First-principles data

PBE run on AlGa2BN4 in Amm2 finished: hole eff. mass (directional harmonic avg.) = 0.427 m₀
PBEsol+D3 run on Bi2Sb4Te9 in C2/m, sheet, 1 layer finished: hole eff. mass (directional harmonic avg.) = 0.802 m₀
PBE+rVV10L run on Ge2BiSbSe5 in Cm (remark: doubtful: the gap is so narrow that the bands may be inverted) finished: hole eff. mass (directional harmonic avg.) = 0.248 m₀
PBEsol run on SrCa2AsBr3 in P4/mmm finished: hole eff. mass (directional harmonic avg.) = 0.305 m₀, isotropic shear modulus μ (Hill approximation) = 22.64 GPa, Hill-averaged Young's modulus = 56.09 GPa, highest Γ-point phonon frequency of the simulation cell = 179.3 cm-1, alloy formation enthalpy from the Pm-3m parent compounds Ca3AsBr3 and Sr3AsBr3 = 17.25 meV atom⁻¹, ν (Hill average) = 0.239
PBE run on ZrGeO4 (zirconium germanate) in Cmmm finished: hole eff. mass (directional harmonic avg.) = 1.734 m₀
PBEsol run on Cd5SeTe4 in R3m finished: hole eff. mass (directional harmonic avg.) = 0.127 m₀, isotropic shear modulus μ (Hill approximation) = 14.66 GPa, Hill-averaged Young's modulus = 39.56 GPa, C11 = 67.40 GPa, C12 = 33.74 GPa
PBE+D3(BJ) run on LaScTe3 in P3m1 (remark: doubtful) finished: hole eff. mass (directional harmonic avg.) = 0.842 m₀
PBEsol run on HfSiO4 (hafnium silicate) in Fmmm (remark: doubtful) finished: hole eff. mass (directional harmonic avg.) = 1.773 m₀
r²SCAN run on LiBiI4 in Imma finished: hole eff. mass (directional harmonic avg.) = 0.779 m₀
LDA run on PtS2 (platinum disulfide) in P-3m1, free-standing 2D crystal, layer count 1 (remark: doubtful) finished: hole eff. mass (directional harmonic avg.) = 0.732 m₀
r2SCAN+D3(BJ) run on MoSeTe in P-3m1, free-standing 2D crystal, 2 layers thick (remark: doubtful) finished: hole eff. mass (directional harmonic avg.) = 0.701 m₀
vdW-DF2 run on 2H-tungsten ditelluride finished: hole eff. mass (directional harmonic avg.) = 1.186 m₀
RPBE run on Y3LuAl2O9 in P31m finished: hole eff. mass (directional harmonic avg.) = 1.562 m₀
r²SCAN run on HfSnSiGeO8 in I-4 (remark: doubtful) finished: hole eff. mass (directional harmonic avg.) = 1.496 m₀
PBE+D3(BJ) run on Sb2Te3 (antimony telluride) in R-3m, free-standing 2D crystal, 3 layers thick (remark: doubtful: the gap is so narrow that the bands may be inverted) finished: hole eff. mass (directional harmonic avg.) = 0.245 m₀
RPBE+D3 run on Sb2Se3 in Pnma, sheet, 1 layer (remark: doubtful) finished: hole eff. mass (directional harmonic avg.) = 0.655 m₀
PBEsol run on Ba2HfZrO6 in P4/mmm (remark: doubtful) finished: hole eff. mass (directional harmonic avg.) = 1.208 m₀
revPBE run on LaYGeI2 in R3m (remark: doubtful: the gap is so narrow that the bands may be inverted) finished: hole eff. mass (directional harmonic avg.) = 0.611 m₀
PBE+D3(BJ) run on GaAlIn2O6 in Cm finished: hole eff. mass (directional harmonic avg.) = 2.919 m₀
PBEsol run on La2GaAlO6 in I4/m finished: hole eff. mass (directional harmonic avg.) = 1.218 m₀
r²SCAN run on BaSrTiHfO6 in I-4 (remark: doubtful) finished: hole eff. mass (directional harmonic avg.) = 1.370 m₀
PBE run on Mg2Cd2Zn2S5O in Cm finished: hole eff. mass (directional harmonic avg.) = 0.563 m₀, alloy formation enthalpy from the Cmc21 parent compounds MgCdZnO3 and MgCdZnS3 = 32.04 meV atom⁻¹
r2SCAN+D3(BJ) run on CdI2-type platinum dioxide, free-standing 2D crystal, 2 layers thick finished: hole eff. mass (directional harmonic avg.) = 2.163 m₀
PBEsol run on Al2Ga2MgZnO8 in Imm2 (remark: doubtful) finished: hole eff. mass (directional harmonic avg.) = 2.011 m₀